Calculated properties

Calculations on NbW [P4/nmm, No. 129] with PET-OMAD-S (machine-learned potential) yield an E − E(Fd-3m ordering) of 15.90 meV/atom.